formula & system & theory & remark & result \\
\hline
O-terminated TiN(111) with 1 ML O on the sites of the next N layer and H on 1/3 of the O atoms & reaction O-H* + Hf(NMe2)4 → O-Hf(NMe2)3* + HNMe2 (Hf(NMe2)4 = tetrakis(dimethylamido)hafnium) at a full inhibitor layer of 3-hexyne (bound by hexyne + H* → C6H11*; 3.1 per nm²), less one molecule per cell,, lateral cell area: 1.62 nm² & rev-vdW-DF2//r2SCAN+rVV10 & not checked against measurements; other bonds change too & reaction energy from the separated reactants to the adsorbed products 0.62 eV; overall energy change of reaction from isolated reactants to isolated products -0.86 eV \\
amorphous HfO$_{2}$ with 6.7 OH/nm² & reaction [C6H5FN]* + HfCl4 → Cl* + [C6H5FN]HfCl3 at a full inhibitor layer of FC6H4NH2 (bound by FC6H4NH2 + OH* → C6H5NF* + H2O; 3.3 per nm²), less one molecule per cell,, lateral cell area: 1.19 nm² & optB88-vdW//r2SCAN+rVV10 & not checked against measurements; one patch of a glass that a learned potential made & overall energy change of reaction from isolated reactants to isolated products 0.07 eV \\
α-cristobalite SiO$_{2}$(101) with a surface Si-H density of 4.9 nm⁻² & reaction Ru(PhEt)(Et-chd) → RuC16H22(H)* (in which its Ru-C bond parts, with what it took from the surface in brackets; Ru(PhEt)(Et-chd) = (1-ethyl-1,4-cyclohexadiene)(ethylbenzene)ruthenium), lateral cell area: 1.63 nm² & rev-vdW-DF2//r2SCAN+rVV10 & r2SCAN+rVV10 missed its lab check on barriers; a lower path may exist & transition-state energy relative to the adsorbed state 1.61 eV; saddle-point energy relative to the isolated reactants 1.00 eV \\